formula  case  functional  remark  gas-phase electronic component of the free-energy barrier at 25 °C [kJ/mol]  continuum solvation component of the Gibbs free energy barrier at 25 °C [kJ/mol]  zero-point energy contribution to the Gibbs free energy of activation at 25 °C [kJ/mol]  thermal enthalpy correction to ΔG‡ (excluding ZPE) at 25 °C [kJ/mol]  entropy term (-TΔS) of the free energy barrier at 25 °C [kJ/mol]
the aqueous cleavage of the Si-C bond of SiF3-CH2OH (a cluster model of a low-k film, as made or after a plasma) by HF2⁻  3 further explicit waters, etchant at 1 mol/L, associative path  ωB97M-V/SMD//B3LYP-D4  this method missed its lab check  175.4  -71.6  -4.6  -3.0  8.7
the aqueous oxidation of the Ge-Ge bond of GeH(OH)2-GeH3 (a cluster model of germanium) by ClO⁻  3 further explicit waters, etchant at 1 mol/L, multistep oxidation  ωB97M-V/SMD//B3LYP-D4  this method missed its lab check; only the oxidant's O transfer was searched, and its Cl transfer may be much faster; ωB97M-V's barriers for Ge and SiGe are far above those from measured etch rates  -62.5  74.3  13.7  -4.7  66.7
aqueous cleavage of the Si-Sb bond of Si(OH)3-SbH2 (a cluster model of antimony-doped silicon) by water  +3 explicit H2O, pure H2O, associative  ωB97M-V/SMD//B3LYP-D4  this method missed its lab check  64.3  -53.1  5.4  -1.4  45.3
hydrolytic cleavage of the Si-O bond in aqueous Si(CH3)(OH)2-OSiH3 (a cluster representing a low-k OSG dielectric)  no additional explicit waters, 1 M etchant, associative pathway  ωB97M-V/SMD//B3LYP-D4  this method missed its lab check  116.9  -0.1  6.1  -4.8  32.4
reaction of the silicon oxynitride model cluster Si(OH)3-OSi(NH2)3 with H3PO4 in water to break the Si–O bond  3 additional explicit H₂O, etchant at 1 mol L⁻¹, associative reaction path  ωB97M-V/SMD//B3LYP-D4  this method missed its lab check  96.1  -30.3  -5.1  -4.3  9.7
the aqueous cleavage of the Al-P bond of Al(OH)2(H2O)-PH2 (a cluster model of AlP) by water  3 further explicit waters, in pure water, hydrolysis  ωB97M-V/SMD//B3LYP-D4  this method missed its lab check; the metal has fewer neighbors than in many solids, so may react far more easily than its film; the metal may hold too few waters; ωB97M-V's barriers on metals are below measured ones  121.2  -72.6  -4.6  -2.0  5.5
the aqueous cleavage of the Zr-N bond of Zr(OH)3-NHZr(OH)3 (a cluster model of the oxidised surface of a nitride of Zr) by HF  3 further explicit waters, etchant at 1 mol/L, a path on which the metal first binds the new group  ωB97M-V/SMD//B3LYP-D4  this method missed its lab check; the metal has fewer neighbors than in many solids, so may react far more easily than its film; the metal may hold too few waters; ωB97M-V's barriers on metals are below measured ones; forms with a further bridge, which can be much lower, were left out  74.8  -21.2  -0.2  -3.0  5.6
the aqueous cleavage of the Si-H bond of SiH(GeH3)2-H (a cluster model of SiGe) by F⁻ with NH4⁺  3 further explicit waters, etchant at 1 mol/L, its parts already together, associative path  ωB97M-V/SMD//B3LYP-D4  this method missed its lab check  -9.0  62.9  -4.2  2.6  46.4
rupture of the B–O bond of B(OH)2-OSi(OH)3 (a molecular model of borosilicate glass) by the OH⁻ anion in water  4 additional explicit H₂O, etchant at 1 mol L⁻¹, associative reaction path  ωB97M-V/SMD//B3LYP-D4  this method missed its lab check  15.7  28.1  -3.0  0.3  -0.4
OH⁻-mediated Mo–O bond scission in the MoO3 model cluster MoO2(OH)-OMoO2OH in water  with 6 extra water molecules treated explicitly, 1 mol L⁻¹ etchant, via hydrolysis  ωB97M-V/SMD//B3LYP-D4  this method missed its lab check; the metal has fewer neighbors than in many solids, so may react far more easily than its film; the metal may hold too few waters; ωB97M-V's barriers on metals are below measured ones; forms with a further bridge, which can be much lower, were left out  49.6  -2.4  -6.3  -3.5  3.9
attack by H2O2, with retention of its O–O bond, that ruptures the In–O bond of an InF2(H2O)-OIn(OH)2(H2O) cluster representing In2O3 in aqueous medium  explicit solvation by 3 further H2O, 1 mol dm⁻³ etchant, mechanism in which the metal first coordinates the new ligand  ωB97M-V/SMD//B3LYP-D4  this method missed its lab check; a structure keeps a stray imaginary mode; the metal has fewer neighbors than in many solids, so may react far more easily than its film; the metal may hold too few waters; ωB97M-V's barriers on metals are below measured ones; forms with a further bridge, which can be much lower, were left out  134.5  -72.2  -11.2  3.1  -8.1
aqueous SiH2(OH)-H + HF reaction (Si-H cleavage)  3 additional explicit H₂O, etchant at 1 mol L⁻¹, associative reaction path  ωB97M-V/SMD//B3LYP-D4  this method missed its lab check  28.7  -6.3  1.0  -0.2  41.0
the aqueous cleavage of the Ge-Ge bond of GeH2(GeH3)-GeH3 (a cluster model of germanium) by F⁻  4 further explicit waters, etchant at 1 mol/L, direct path with no adduct  ωB97M-V/SMD//B3LYP-D4  this method missed its lab check; ωB97M-V's barriers for Ge and SiGe are far above those from measured etch rates  70.5  40.4  -9.9  1.5  51.5
cleavage of the Sn–O bond by H3PO4 in water for the Sn(OH)F2-OSn(OH)3 cluster model of SnO2  explicit solvation by 3 further H2O, 1 mol dm⁻³ etchant, mechanism in which the metal first coordinates the new ligand  ωB97M-V/SMD//B3LYP-D4  this method missed its lab check; rough, as its top isn't a saddle; the metal has fewer neighbors than in many solids, so may react far more easily than its film; the metal may hold too few waters; ωB97M-V's barriers on metals are below measured ones; forms with a further bridge, which can be much lower, were left out  -85.0  140.2  -5.5  -0.6  1.2
H3O⁺-assisted Ge–O cleavage by aqueous HF in Ge(OH)F2-OSiH3 (a cluster model of oxidized SiGe)  associative route in 1 M pre-associated etchant with 3 extra explicit solvent waters  ωB97M-V/SMD//B3LYP-D4  this method missed its lab check  -31.8  85.4  -6.9  1.0  -5.0
the aqueous cleavage of the Si-O bond of Si(OH)3-OH by acid hydrolysis with H3O⁺  2 further explicit waters, etchant at 1 mol/L, associative path  ωB97M-V/SMD//B3LYP-D4  this method missed its lab check; probably too high, as the hydronium must stay beside the bond  -57.5  62.4  4.3  -1.3  48.8
the aqueous cleavage of the Al-O bond of Al(OH)2(H2O)-OSi(OH)3 (a cluster model of a silicate of Al) by H2O2 (keeping its O-O bond)  3 further explicit waters, etchant at 1 mol/L, a path on which the metal first binds the new group  ωB97M-V/SMD//B3LYP-D4  this method missed its lab check; the metal has fewer neighbors than in many solids, so may react far more easily than its film; the metal may hold too few waters; ωB97M-V's barriers on metals are below measured ones; forms with a further bridge, which can be much lower, were left out  77.3  -24.9  -3.9  0.2  -0.9
oxidative attack of aqueous H2O2, together with NH3, on the Si–Ge bond of the SiGe model cluster SiH3-GeH3  microsolvated by 3 additional waters, 1 M etchant with its components preassociated, oxidation via a stepwise route  ωB97M-V/SMD//B3LYP-D4  this method missed its lab check; ωB97M-V's barriers for Ge and SiGe are far above those from measured etch rates  56.8  -29.8  6.0  0.4  48.9
oxidation of the Si–Ge bond in the SiGe cluster model Si(GeH3)3-GeH3 by ClO⁻ in water  one-step oxidation, [etchant] = 1 M, 3 extra explicit H2O  ωB97M-V/SMD//B3LYP-D4  this method missed its lab check; only the oxidant's O transfer was searched, and its Cl transfer may be much faster; ωB97M-V's barriers for Ge and SiGe are far above those from measured etch rates  -66.2  74.7  6.4  -0.8  60.7
the aqueous cleavage of the Ta-O bond of TaO(OH)2-OTaO(OH)2 (a cluster model of Ta2O5) by F⁻  4 further explicit waters, etchant at 1 mol/L, a path on which the metal first binds the new group  ωB97M-V/SMD//B3LYP-D4  this method missed its lab check; the metal has fewer neighbors than in many solids, so may react far more easily than its film; the metal may hold too few waters; ωB97M-V's barriers on metals are below measured ones; forms with a further bridge, which can be much lower, were left out  78.3  -16.7  -3.0  -1.2  1.4
SiH(GeH3)(OH)–GeH3 + H2O (aqueous Si–Ge cleavage assisted by NH3, SiGe cluster model)  3 additional explicit H₂O, etchant at 1 mol L⁻¹, associative reaction path  ωB97M-V/SMD//B3LYP-D4  this method missed its lab check; ωB97M-V's barriers for Ge and SiGe are far above those from measured etch rates  -5.5  0.1  -0.1  -1.4  56.6
the aqueous cleavage of the Si-H bond of SiH-H on an edge of a ten-atom cage cut from silicon and capped with H, as on a (100) face (a cluster model of silicon) by HF2⁻ with NH4⁺  3 further explicit waters, etchant at 1 mol/L, its parts already together, associative path  ωB97M-V/SMD//B3LYP-D4  this method missed its lab check  63.0  -34.7  2.5  1.2  52.2
Zn-O bond cleavage in Zn(OH)(H2O)2-OIn(OH)2(H2O) (a cluster model for In, Ga, Zn or Sn oxides such as IGZO or ITO) by HF2⁻ in aqueous solution  explicit solvation by 3 further H2O, 1 mol dm⁻³ etchant, mechanism in which the metal first coordinates the new ligand  ωB97M-V/SMD//B3LYP-D4  this method missed its lab check; the metal has fewer neighbors than in many solids, so may react far more easily than its film; the metal may hold too few waters; ωB97M-V's barriers on metals are below measured ones; forms with a further bridge, which can be much lower, were left out  2.9  29.2  -4.0  -2.3  4.5
the aqueous cleavage of the Ti-O bond of TiF3-OSi(OH)3 (a cluster model of a silicate of Ti) by water  3 further explicit waters, in pure water, hydrolysis  ωB97M-V/SMD//B3LYP-D4  this method missed its lab check; rough, as its top isn't a saddle; the metal has fewer neighbors than in many solids, so may react far more easily than its film; the metal may hold too few waters; ωB97M-V's barriers on metals are below measured ones; forms with a further bridge, which can be much lower, were left out  56.3  -2.8  -9.8  2.3  -6.3